PBEsol on HSE06 geometries predicts that the point defect Ti_i in α-gallium(III) nitride (charge +3, spin 1/2, about Cs symmetry, nucleus: Ga with 4 N at 1.93 to 2.05 Å, 4.2 Å from the atom with the most spin, mean of 2 alike) has a nuclear quadrupole coupling constant (NQCC) of gallium-69 of 26.5 MHz and a Voronoi atomic spin population ρ of 0.001 electrons.
HSE06 hybrid DFT predicts that S on O's site in InGaZnO4 (P2/m) (Ga and Zn ordered in rows, charge +1, spin 1/2, on the O site with 2 Ga and 2 Zn at a mean 2.03 Å, about Cs symmetry, nucleus: Ga with 3 O at 1.82 to 1.89 Å and 1 S at 2.25 Å, 2.25 Å from the atom with the most spin, mean of 2 alike) (remark: this charge is never the stable one; the sign means little, as η is near 1) has a nuclear quadrupole coupling constant (NQCC) of gallium-69 of -29.0 MHz and an EFG asymmetry parameter η of 0.94.
DD-PBE0 on HSE06 geometries predicts that the point defect As_O in β-gallia (charge 0, spin 1/2, on the O site with 3 Ga at a mean 1.91 Å, about Cs symmetry, nucleus: Ga with 6 O at 1.94 to 2.09 Å, 4.46 Å from the atom with the most spin, mean of 2 alike) (remark: this charge is never the stable one) has a nuclear quadrupole coupling constant (NQCC) of gallium-69 of 11.4 MHz and a Voronoi atomic spin population ρ of 0.004 electrons.